First-principles data

IrBaSiO₆ in P312, constrained to the BaIrGeO₆ lattice | optB88-vdW | magnetic moment 0.12 μB/atom
Li3N in P6/mmm, -2.4% biaxial strain in the (0001) plane | PBEsol | conduction-band effective mass 0.35 m0
ScBi₂SbTe₆ in Pm | HSE06 | calculated Eg (direct) 1.183 eV
Sc4P2Se3 in C2/m | HSE06 | calculated Eg (direct) 1.464 eV
VBiBa₂N₄ in P4mm | SCAN | density of states N(E) averaged over approximately EF ± 0.2 eV 0.154 states/eV per atom
CuAu₅Ag₄ in P2/m | PET-OMat-S (machine-learned potential) | bulk modulus K 112 GPa
AlGa₂Te₄ in Aem2 | PET-OMat-S (machine-learned potential) | bulk modulus K 23 GPa
AlCrTi₄N₂ in P6̄m2 | AM05 | magnetic moment 0.31 μB/atom
GeH₄ in I4̄3m, at 1 GPa | PET-MAD-S 1.6+D3(BJ) (machine-learned potential) | V/N 12.7 Å3/atom
InTe₂ in C2/m | vdW-DF2 (remark: doubtful: this method may have relaxed the cell to another structure than the given one) | V/N 37.8 Å3/atom
TaRb₂FrTe₄ in I4̄2m, I222 ordered phase | sX-LDA | calculated bandgap energy 1.67 eV
Al₇N₅P₂ in R3m | r2SCAN | V/N 12.7 Å3/atom
NbCo3Ni2 in P4/mmm | MS2 (remark: doubtful: it includes the strain energy of another functional's geometry) | ΔEf 0.01 eV/atom
ZnCoZrSc in P4mm | MACE-MPA-0 (machine-learned potential) (remark: without LO-TO splitting) | maximum zone-center phonon frequency (no LO-TO splitting) 177 cm-1
AlPt₂Ti in P4/mmm | EAM (force field) (remark: doubtful: it relaxed to a cell whose proportions differ from the given one's by over 8%) | V/N 15.6 Å3/atom
VZrSe₄ in P2/m | r2SCAN+rVV10 | density ρ 5.518 g/cm^3 | avg. NN distance rNN 2.569 Å | lattice parameter along the a axis 6.088 Å | unit cell dimension b 3.614 Å | lattice parameter c 6.266 Å | conventional-cell β 90.13 deg
Zn₂Mg₂SSe₃ in P4̄2₁m | r2SCAN | optical transition energy (median) 6.496 eV
Pd2NiSi2 in P3m1 | PBEsol | density of states N(E) averaged over approximately EF ± 0.2 eV 0.651 states/eV per atom
Ga₃In₂P₂Sb₃ in R3m | PET-MAD-S 1.6 (machine-learned potential) | bulk modulus K 53 GPa
MgIn2SiN4 in I-42m, +0.8% biaxial strain in the (001) plane | HSE06 | conduction-band effective mass 0.23 m0
BiCuSb in I4mm, constrained to the CuInSb lattice | r2SCAN+D3(BJ) (remark: doubtful) | mean Fermi speed 9.215 10⁵ m/s
CsYS2 in R-3m | r2SCAN0 | calculated bandgap energy 4.06 eV
ZrSrTeO₆ in P312 | mBJ | calculated Eg (direct) 4.666 eV
GeSn₃TeSe₃ in Amm2 | PBEsol | V/N 26.4 Å3/atom